Formula  Space group  Case  Theory  Calculated lowest direct bandgap [eV]
Al5PAsSb3  Imm2  (010) surface, 4.2 Å film  r2SCAN  1.460
Tl2ZrBr6  C2/m, #12  -  TM  2.764